Calculated properties

Crystal  Symmetry  Theory  Formation energy per atom [eV/atom]
trigonal LiInThCl6  P-31c  r²SCAN+rVV10  -2.1